{"formula": "Ti-substituted InGaZnO4 (R3m, 25% of the In sublattice, 3.1×10²¹ cm⁻³)", "case": "ordered uncharged dopants in a crystal with separate gallium and zinc layers, r2SCAN-optimized lattice of the undoped material, spin-orbit effects ignored", "xc": "LAK on r2SCAN geometries", "remark": "the same calculation in HSE06 missed its lab check; dopant states pin the Fermi level, so the carrier count is an estimate", "BM shift (undoped host, RBA, same electron density n) [eV]": 0.654, "optical mass for the same number of electrons added to the frozen bands of the undoped host [m_e]": 0.340, "unscreened intraband plasma energy ħω_p of the dopant-free host with the Fermi level rigidly shifted to the same electron density [eV]": 1.22}
{"formula": "clean W(110)", "case": "reaction Hf(NEtMe)4 → Hf(NEtMe)3* + NEtMe* (Hf(NEtMe)4 = tetrakis(ethylmethylamido)hafnium) at a full inhibitor layer of 3-hexyne (bound by hexyne → C6H9* + ½ H2; 3.4 per nm²), less one molecule per cell,, in-plane cell area 1.48 nm², pressure of the gas 10 Pa", "xc": "transition-state theory on optB88-vdW//r2SCAN+rVV10", "remark": "not checked against measurements; from a constrained structure, not a true saddle; with estimated vibrations", "log k (base 10, k in s⁻¹) for the surface reaction from the adsorbed state at 250 °C": -40.6}
{"formula": "TiO2 (anatase, 8 f.u.) with Dy on 1 of the Ti sites and 1 H in interstitial positions", "case": "most stable of the configurations tested, unstressed, P1 space group", "xc": "r2SCAN+rVV10", "remark": "not checked against measurements", "mean Ti–X distance (X = bonded atom) [angstrom]": 1.940, "Ti-site ECoN": 5.7, "mean Dy–X distance (X = bonded atom) [angstrom]": 2.216, "Dy-site ECoN": 5.8, "mean H–X distance (X = bonded atom) [angstrom]": 0.973, "H-site ECoN": 1}
{"formula": "pre-reaction complex of the gas-phase reaction SiCl3(CH2CH2CH3) + Si(OOH)(OSiH3)3 → Si(OSiH3)3(OOSiCl2(CH2CH2CH3)) + HCl", "case": "singlet; second reactant: a molecular model of a hydroperoxide; surface modeled: silica", "xc": "ωB97X-D3(BJ)", "d(Si–Cl) for the bond broken by the reaction [angstrom]": 2.05, "MBO(Si–Cl) for the bond broken during the reaction": 1.13, "d(H–O) for the bond broken by the reaction [angstrom]": 0.97, "MBO(H–O) for the bond broken during the reaction": 0.95, "Si-O bond distance (bond that forms during the reaction) [angstrom]": 3.62, "Mayer bond order (MBO) of the Si–O bond created during the reaction": 0.00}
{"formula": "atomic I adsorbed on Ni/Si-terminated NiSi(111) precovered with 1.9 (Cp) per nm²", "case": "lateral cell area: 1.54 nm²", "xc": "rev-vdW-DF2", "closest I(ads)–Si(surf) contact [angstrom]": 2.56}
{"formula": "a shorted capacitor of polar (Pca21) Hf0.5Zr0.5O2 (001) between Ru(0001) electrodes", "case": "8 cation planes thick, ordered alloy, hcp Ru strained to fit the film, abrupt single-domain model, polarization counted from cubic fluorite, at the interface that the polarization points away from", "xc": "r2SCAN+rVV10", "remark": "not checked against measurements; the electrode is strained by up to 5.9%", "O(film)–Ru(electrode) contacts per unit interface area [per nm²]": 12.6, "min. contact length (film O to electrode Ru) [angstrom]": 2.01, "⟨d⟩ of O(film)–Ru(electrode) contacts [angstrom]": 2.13, "Zr(film)–Ru(electrode) contacts per unit interface area [per nm²]": 11.4, "min. contact length (film Zr to electrode Ru) [angstrom]": 3.07, "⟨d⟩ of Zr(film)–Ru(electrode) contacts [angstrom]": 3.46}
{"formula": "gas-phase reaction SnCl2(OiPr)2 → SnCl2(OiPr) + OiPr", "xc": "a collision-limit estimate on ωB97M(2)//PBE0-D3(BJ)", "remark": "not checked against measurements", "upper-limit estimate of log10(k∞ / s⁻¹) at T = 200 °C": -14.8, "upper-limit estimate of log10(k∞ / s⁻¹) at T = 300 °C": -8.6, "upper-limit estimate of log10(k∞ / s⁻¹) at T = 400 °C": -4.2}
{"formula": "single gold adatom on suspended monolayer HfS2 (1T polytype) without defects", "case": "transition-state structure for through-plane migration across the sheet", "xc": "r2SCAN+rVV10", "d⊥ from the sheet mid-plane [angstrom]": 0.04, "Bader effective charge of Au, positive for electron loss [e]": -0.14, "distance of closest approach between Au and S atoms [angstrom]": 2.34, "distance of closest approach between Au and Hf atoms [angstrom]": 2.59, "deformation energy of the sheet [eV]": 3.57}
{"formula": "otherwise H-covered Si(001)-2×1 with rebonded SB steps", "case": "reaction SiHCl3(g) → SiHCl2* + Cl* (dissociative adsorption) at the two atoms of the upper terrace's last dimer (bare Si and bare Si), 4.73 nm² cell", "xc": "r2SCAN+rVV10", "remark": "a bare dimer is flat rather than buckled in some state", "Si–Si distance for the bond formed in the reaction, in the product [angstrom]": 2.33, "length of the newly formed Cl-Si bond in the product [angstrom]": 2.08}
{"formula": "rutile TiO2 supercell (8 formula units) containing 1 interstitial H plus 1 Bi substituting for Ti", "case": "lowest-energy config. found, stress = 0, SG P1, ideal rutile axes, a ≤ b", "xc": "LDA", "remark": "not checked against measurements; the cell is polar, so this may be a frozen ferroelectric's response; undoped rutile TiO2 comes out much too soft; includes local shifts around the defects", "ionic polarization calculated from formal charges [μC/cm2]": 16.1}
{"formula": "cyclic CH(SiI2)CHCHCHCH adsorbed on the Si-terminated TiSi(210) surface (lattice parameters b < c < a)", "xc": "optB88-vdW//rev-vdW-DF2", "remark": "the same calculation in rev-vdW-DF2 missed its lab check; some starts fell apart, so it may be short-lived", "formation energy relative to HI(g), SiH4(g), CH4(g) and H2(g) [eV]": 1.90}
{"formula": "P at the grain boundary of a Σ5 (001) twist bicrystal of fcc Rh", "case": "interstitial, 1.38 solute atoms/nm²", "xc": "r2SCAN + Landauer transport", "remark": "this method missed its lab check on pure metals' clean boundaries; the solute changed the boundary's structure; the functionals differ widely on the added resistance; may not be converged", "solute-induced increase in specific grain boundary resistance [fΩ m²]": 0.022, "resistance–area product (RA) [fΩ m²]": 0.420, "electron reflection coefficient R (mean) [%]": 50.0, "Landauer–Büttiker conductance per unit area [×10¹⁵ S/m²]": 1.190}
{"formula": "polar orthorhombic HfO2 (space group 29) with cation-site Nd at 6.25% and compensating O vacancies on 1.56% of the O sublattice", "case": "(111)-oriented film, ε = 0% (biaxial), one Hf30Nd2O63 special quasirandom structure, monodomain, x1 along the long cell axis, x3 along P referenced to fluorite", "xc": "PBEsol", "remark": "not checked against measurements", "elastic constant C44 [GPa]": 85, "elastic constant C55 [GPa]": 79, "elastic constant C66 [GPa]": 115}
{"formula": "Σ3 (111)[1-10] symmetric tilt grain boundary in rock-salt TiN", "xc": "RPBE", "remark": "not checked against measurements", "interfacial work of separation [J/m^2]": 5.56}
{"formula": "ZrO2 in the monoclinic P21/c phase with cation-site fractions of 3.12% Y and 3.12% Ga and a compensating O-site vacancy fraction of 1.56%", "case": "no applied stress, one SQS realization with cell contents Zr30YGaO63", "xc": "LDA", "remark": "not checked against measurements", "shortest pseudocubic lattice parameter [angstrom]": 5.095, "pseudocubic lattice parameter bpc, with apc ≤ bpc ≤ cpc [angstrom]": 5.171, "largest pseudocubic lattice parameter [angstrom]": 5.251}
{"formula": "neutral C atom interacting with a neutral Ir atom in vacuum", "case": "lowest-lying state found, rV(r)/(Z_1Z_2) in atomic units", "xc": "scalar-relativistic r2SCAN", "remark": "not checked against measurements; lacks spin-orbit coupling, which matters here", "φ(r = 0.8 Å)": 0.0148, "φ(r = 0.9 Å)": 0.00907, "φ(r = 1 Å)": 0.00527, "φ(r = 1.1 Å)": 0.00271, "φ(r = 1.2 Å)": 0.000971, "φ(r = 1.3 Å)": -0.000203}
{"formula": "MIM structure with a monoclinic HfO2(010) dielectric, TiN(001) electrodes and 7.5 × 10¹⁴ cm⁻² of excess O", "case": "O atom (bonded to 2 Ti at 1.93 to 2.14 Å and 2 Hf at 2.13 to 2.46 Å; 4.6 Å from the defect's centre; 1.9 Å into the monoclinic HfO2(010) from the electrode's outer plane) at an O vacancy (2.1 Å into the monoclinic HfO2(010) from the electrode's outer plane) in a stack", "xc": "r2SCAN ΔSCF", "remark": "atoms' shifts narrowly missed their lab check; one small model of the interface; includes a wider rearrangement of the stack; the shift's zero is unsure by a few tenths of an eV", "O 1s binding energy shift referenced to the average in defect-free monoclinic HfO2(010) at 3–5.5 Å from the metal [eV]": -0.31}
{"formula": "diffusive transport of boron along the Σ3[1-10](111) symmetric tilt GB in molybdenum (bcc)", "xc": "PBEsol", "remark": "the same calculation in r2SCAN missed its lab check", "segregation energy referenced to the solute's lowest-energy site in bulk Mo (negative values favor segregation) [eV]": -2.79}
{"formula": "ionization of [HfCl(OH)3(H2O)2] in water to its conjugate base [HfCl(OH)4(H2O)]⁻ and H⁺", "xc": "PBE0-D3(BJ)/SMD//B3LYP-D4 with 12 explicit outer waters", "remark": "the same calculation in ωB97M-V/SMD missed its lab check; the method's mean absolute error on like measurements is 2.2 log units", "−log₁₀ Ka (T = 25 °C)": 4.4}
{"formula": "H-terminated 4H-SiC(0001) with bilayer steps", "case": "reaction H* + H* → H2(g) (recombinative desorption) at two neighbouring atoms of a step's edge (C-H and C-H), lateral cell area of 2.62 nm²", "xc": "RPBE//r2SCAN+rVV10", "remark": "r2SCAN+rVV10 missed its lab check on barriers; a higher saddle may lie on the way; a spin crossing wasn't calculated; its electronic state is in doubt; the saddle covers only part of the step", "ΔE‡_rev (adsorbed products) [eV]": 0.56}
{"formula": "the aqueous cleavage of the Ge-H bond of GeH2(GeH3)-H (a cluster model of germanium) by F⁻", "case": "3 further explicit waters, etchant at 1 mol/L, direct path with no adduct", "xc": "ωB97M-V/SMD//B3LYP-D4", "remark": "this method missed its lab check; ωB97M-V's barriers for Ge and SiGe are far above those from measured etch rates", "free energy of activation ΔG_act (25 °C, max. rise from reactants or any prior minimum) [kJ mol⁻¹]": 175.7, "log10 k (Eyring, per bond, k in s⁻¹, 25 °C, 1 M etchant)": -18.0, "dilute-limit log k at 25 °C (k = second-order Eyring rate constant per bond in M⁻¹ s⁻¹)": -18.0}
{"formula": "ligand exchange between [Sb(HO2)2(OH)4]⁻ and H2O2 yielding [Sb(HO2)3(OH)3]⁻ and H2O in aqueous solution", "case": "ligand, in any protonation state: peroxide", "xc": "PBE0-D3(BJ)/SMD//B3LYP-D4 with no outer waters", "remark": "not checked against measurements, and ωB97M-V/SMD's mean absolute error on binding constants is 8.1 log units", "common logarithm of the reaction equilibrium constant at 25 °C": -1.9}
{"formula": "V", "sg": "Im-3m", "case": "interstitial O, most stable site, O next to 6 V", "xc": "r²SCAN", "remark": "run without spin, though r2SCAN would give the crystal moments", "QTAIM atomic charge q(O) [e]": -1.38, "Bader atomic volume of oxygen [Å3]": 8.3}
{"formula": "a-In–Ga–Zn–O with cation ratio In:Ga:Zn = 4:2:3", "case": "Zn atom (bonded to 4 O; 3.06 Å from the defect) at an O vacancy (charge +2; the missing O was bonded to 3 In; nearest metals In at 2.3 Å, In at 2.4 Å, In at 2.7 Å, Ga at 3.0 Å and Zn at 3.1 Å)", "xc": "r²SCAN", "remark": "not checked against measurements; a learned potential made the glass; includes a lasting rearrangement of the glass; without the cell's charged background, about 0.2 eV higher per unit of positive charge; with the core hole its sign may differ", "Zn 1s binding energy shift in the initial-state approximation, relative to the Zn mean in the pristine film [eV]": -0.20, "ΔEB(Zn 1s, initial state) with respect to the same site in the defect-free cell [eV]": 0.00}
{"formula": "polar orthorhombic Hf0.25Zr0.75O2 (space group 29) with cation-site Y at 12.5% and compensating O vacancies on 3.12% of the O sublattice", "case": "zero stress, single Zr21Hf7Y4O62 SQS, single domain, axis 1 ∥ long axis, axis 3 ∥ P (fluorite reference)", "xc": "PBEsol", "remark": "not checked against measurements; a more distorted form of the stress-free polar phase is lower", "elastic constant C44 [GPa]": 59, "elastic constant C55 [GPa]": 60, "elastic constant C66 [GPa]": 94}
{"formula": "nickel monoaluminide", "sg": "#221", "case": "Ar_i, preferred site, Ar with 4 Ni and 2 Al as neighbors, referenced to gas-phase Ar", "xc": "PBEsol on rescaled r2SCAN geometries", "remark": "not checked against measurements; the small cell strains the interstitial, raising its energy", "E_sol (no ZPE) [eV]": 10.91, "energy of dissolution (r2SCAN ZPVE included) [eV]": 10.96}
{"formula": "clean Cu(100)", "case": "ordered monolayer of the phosphonic acid C8H19O3P (R-PO(OH)2 → RPO3* + H2, R = octyl), 3.94 molecules/nm², 1 per cell", "xc": "BEEF-vdW on rev-vdW-DF2 geometries", "remark": "this kind of calculation missed its lab check; such changes were mostly too negative", "work function change upon coating [eV]": 0.15}
{"formula": "transition state of the gas-phase reaction Hf(CH3)2Cp2 + Si(OH)2(OSiH3)2 → Hf(OSi(OH)(OSiH3)2)(CH3)2Cp + CpH", "case": "singlet path; second reactant: a molecular model of a geminal silanol; surface modeled: silica", "xc": "ωB97X-D3(BJ)", "imaginary frequency ν‡ (absolute value) [1/cm]": 1240, "Hirshfeld charge of the first reactant fragment [e]": 0.08}
{"formula": "substitutional N on the O site in amorphous In-Ga-O (In:Ga = 2:1)", "case": "at the oxygen site bound to gallium at 1.86 and 1.94 Å and to indium at 2.26 Å before defect formation", "xc": "HSE06", "remark": "a learned potential made the glass; not checked against measurements, and a related check on crystals missed; a single hole may be bound too weakly; one site in one model", "effective U parameter (correlation energy) [eV]": -0.83}
{"formula": "tungsten hemicarbide", "sg": "#162", "case": "hydrogen diffusing interstitially, highest TS for 2D diffusion in the (001) plane, H coordination: 3 W + 1 C", "xc": "r²SCAN", "remark": "rough, from a coarse k-mesh", "Ω_rel [Å3]": 2.6}
{"formula": "La-substituted BaTiO3 perovskite (2 La replacing Ba, 1 Ba vacancy, 8-f.u. cell)", "case": "minimum-energy configuration among those sampled, fully optimized, Cm symmetry, a ≤ b ≤ c in pseudocubic notation", "xc": "r2SCAN+rVV10", "remark": "not checked against measurements; functionals disagree on how polar it is; the cell is polar, so this may be a frozen ferroelectric's response; includes local shifts around the defects", "ionic polarization calculated from formal charges [μC/cm2]": 16.7}
{"formula": "neutral Ti atom interacting with a neutral Os atom in vacuum", "case": "lowest electronic state located, positive if the negative end points away from Os", "xc": "scalar-relativistic r2SCAN", "net electric dipole at a pair distance of 0.3 Å [D]": -0.24, "net electric dipole at a pair distance of 0.35 Å [D]": 0.88, "net electric dipole at a pair distance of 0.4 Å [D]": 0.65, "net electric dipole at a pair distance of 0.45 Å [D]": -2.41, "net electric dipole at a pair distance of 0.5 Å [D]": -0.86, "net electric dipole at a pair distance of 0.6 Å [D]": -0.50}